| Compound | System | Functional | Remark | Result |
|---|---|---|---|---|
| AlH(CH₃)₂ adsorbed on the Al/Ni-terminated (110) surface of NiAl precovered with 1.2 iPr-dad per nm² | 1.64 nm² cell, iPr-dad: 1,4-diisopropyl-1,4-diazabutadiene | r²SCAN+rVV10//rev-vdW-DF2 | the same calculation in rev-vdW-DF2 missed its lab check on clean surfaces | adsorbate binding energy (negative = attractive) -2.13 eV |
| PH3 adsorbed on bare NiO(100) | coverage 0.73 per nm², intact | rev-vdW-DF2//r²SCAN+rVV10 | not checked against measurements; no Hubbard U | electronic adsorption energy ΔE_ads, exothermic negative -0.88 eV |
| HBr on fluorinated α-Al₂O₃(0001) with 5.1 nm⁻² terminal F and 5.1 nm⁻² bridging F | non-dissociative adsorption, θ = 0.73 nm⁻² | HSE06-D3//r²SCAN+rVV10 | not checked against measurements | electronic adsorption energy ΔE_ads, exothermic negative -0.39 eV |
| N₂ adsorbed on fluorinated bixbyite In₂O₃(111) with 3.4 bridging F per nm² | non-dissociative adsorption, θ = 0.56 nm⁻² | r²SCAN+rVV10 | not checked against measurements | electronic adsorption energy ΔE_ads, exothermic negative -0.27 eV |
| trisilylamine adsorbed on α-cristobalite SiO2(101) with 4.9 Si-CH3 per nm² | coverage 0.61 per nm², intact | rev-vdW-DF2//r²SCAN+rVV10 | not checked against measurements | electronic adsorption energy ΔE_ads, exothermic negative -0.33 eV |
| CH₃ on silicon-terminated CoSi₂(111) with a pre-existing acetylacetonate (acac) coverage of 3.4 per nm² | 1.49 nm² cell, acac: acetylacetonate | r²SCAN+rVV10//rev-vdW-DF2 | the same calculation in rev-vdW-DF2 missed its lab check on clean surfaces; the surface itself rearranges; the layer rearranges into a higher form than its reference, and a lower one may exist; the layer has a lower arrangement that the search missed | adsorbate binding energy (negative = attractive) -3.35 eV |
| H₂O adsorbed on N(CH₃)₂-precovered Mo(110) with 4.5 N(CH₃)₂ per nm² | 1.12 nm² surface supercell | r²SCAN+rVV10//rev-vdW-DF2 | the same calculation in rev-vdW-DF2 missed its lab check on clean surfaces | adsorbate binding energy (negative = attractive) -0.34 eV |
| CH3 adsorbed on Al/Sc-terminated Al3Sc(111) precovered with 8.6 Cl per nm² | 1.16 nm² cell | optB88-vdW//rev-vdW-DF2 | the same calculation in rev-vdW-DF2 missed its lab check on clean surfaces | adsorbate binding energy (negative = attractive) -1.90 eV; adsorption energy relative to that on the clean surface (positive = destabilized) 0.24 eV |
| Ta(NtBu)(NEt2)3 adsorbed on bare hexagonal La2O3(0001) | non-dissociative adsorption, θ = 0.62 nm⁻² | RPBE-D3//r²SCAN+rVV10 | not checked against measurements | electronic adsorption energy ΔE_ads, exothermic negative -1.12 eV |
| Sn(NMe2)4 adsorbed on hydroxylated wurtzite ZnO(10-10), with 3.0 terminal OH, 3.0 bridging OH and 3.0 H2O per nm² | non-dissociative adsorption, θ = 0.75 nm⁻² | HSE06-D3//r²SCAN+rVV10 | not checked against measurements; at best metastable, as a reacted form is lower in r2SCAN+rVV10 | electronic adsorption energy ΔE_ads, exothermic negative -1.08 eV |
| HBr on a clean Si(111) slab with a (2×2) adatom–rest-atom structure | non-dissociative adsorption, θ = 0.65 nm⁻² | rev-vdW-DF2//r²SCAN+rVV10 | the same calculation in r2SCAN+rVV10 missed its lab check; at best metastable, as a reacted form is lower in r2SCAN+rVV10 | electronic adsorption energy ΔE_ads, exothermic negative -0.41 eV |
| NH₃* on Ru(10-15) bearing 1.2 pre-adsorbed 1,3-cyclohexadiene (chd) molecules per nm² | 1.69 nm² cell, chd: 1,3-cyclohexadiene | rev-vdW-DF2 | this method missed its lab check on clean surfaces | adsorbate binding energy (negative = attractive) -1.08 eV |
| MoBr₄/Si-terminated Mo₃Si(110) with an I precoverage of 5.9 nm⁻² | 1.35 nm² surface supercell | rev-vdW-DF2 | this method missed its lab check on clean surfaces; an adsorbed state may be short-lived | adsorbate binding energy (negative = attractive) -0.41 eV |
| dimethylaminotrimethylsilane adsorbed on the bare (110) surface of GaSb | non-dissociative adsorption, θ = 0.63 nm⁻² | r²SCAN+rVV10 | this method missed its lab check | electronic adsorption energy ΔE_ads, exothermic negative -1.02 eV |
| atomic Cl adsorbed on Si-terminated tetragonal WSi2(112) precovered with 12.1 Si per nm² | 1.24 nm² cell | optB88-vdW//rev-vdW-DF2 | the same calculation in rev-vdW-DF2 missed its lab check on clean surfaces; the surface itself rearranges | adsorbate binding energy (negative = attractive) -3.52 eV; adsorption energy relative to that on the clean surface (positive = destabilized) 0.28 eV |
| Al(C₂H₅)₃/Al₃Ti(110) (Al-terminated, Al precoverage 17.1 nm⁻²) | 1.4 nm² surface supercell | rev-vdW-DF2 | this method missed its lab check on clean surfaces | adsorbate binding energy (negative = attractive) -0.95 eV |
| atomic N adsorbed on hydroxylated monoclinic ZrO2(-111), with 2.3 terminal OH, 2.3 bridging OH and 2.3 H2O per nm² | adsorbate loading of 0.75 per nm² | RPBE-D3//r²SCAN+rVV10 | not checked against measurements; at best metastable, as a reacted form is lower in r2SCAN+rVV10; a bond of the surface opens | electronic adsorption energy ΔE_ads, exothermic negative -1.76 eV; adsorption energy E_ads, with ½ E(N₂) as the adsorbate reference 3.29 eV |
| cyclo-CH₂CHCHCH₂CHCHCHCH_ads at the Rh(100) surface | - | rev-vdW-DF2 | this method missed its lab check | adsorbate binding energy (negative = attractive) -3.73 eV; formation energy ΔE_f with respect to gaseous CH₄ and H₂ 5.72 eV |
| AlI adsorbed on Al/Ir-terminated IrAl(110) precovered with 7.8 Cl per nm² | 1.02 nm² cell | r²SCAN+rVV10//rev-vdW-DF2 | the same calculation in rev-vdW-DF2 missed its lab check on clean surfaces; the layer rearranges into a higher form than its reference, and a lower one may exist | adsorbate binding energy (negative = attractive) -3.73 eV; adsorption energy relative to that on the clean surface (positive = destabilized) 0.26 eV |
| CF2 adsorbed on bare tetragonal SrTiO3(001), TiO2-ended | coverage 0.83 per nm², intact | rev-vdW-DF2//r²SCAN+rVV10 | not checked against measurements; the real surface's reconstruction is left out; at best metastable, as a reacted form is lower in r2SCAN+rVV10 | electronic adsorption energy ΔE_ads, exothermic negative -1.99 eV |
| CH₃OH adsorbed on CO-precovered Ir(211) with 9.1 CO per nm² | 1.09 nm² surface supercell | rev-vdW-DF2 | this method missed its lab check on clean surfaces | adsorbate binding energy (negative = attractive) -0.63 eV; adsorption energy relative to that on the clean surface (positive = destabilized) 0.29 eV |
| O₂ on a clean Ge(111) slab with a (2×2) adatom–rest-atom structure | non-dissociative adsorption, θ = 0.60 nm⁻² | HSE06-D3//r²SCAN+rVV10 | the same calculation in r2SCAN+rVV10 missed its lab check; at best metastable, as a reacted form is lower in r2SCAN+rVV10; a bond of the surface opens | electronic adsorption energy ΔE_ads, exothermic negative -0.61 eV |
| C2H6 adsorbed on chlorinated rutile TiO2(110), with 2.6 terminal Cl and 2.6 bridging Cl per nm² | coverage 0.87 per nm², intact | r²SCAN+rVV10 | not checked against measurements; depends on the slab's thickness | electronic adsorption energy ΔE_ads, exothermic negative -0.50 eV |
| HfI₄ adsorbed on the Si-terminated HfSi(210) surface (b < c < a) | - | rev-vdW-DF2 | this method missed its lab check | adsorbate binding energy (negative = attractive) -3.42 eV; energy of formation from Hf(s), HI(g) and H₂(g) -8.39 eV |